{"formula": "MoCa3O6", "sg": "R-3", "case": "oxygen self-interstitial", "xc": "the study of a defect in HSE06 (with r²SCAN's lattice and size correction)", "HSE06-predicted photoluminescence peak of the defect [eV]": 0.95, "classical energy barrier for nonradiative capture at the defect, calculated with HSE06 [eV]": 0.15}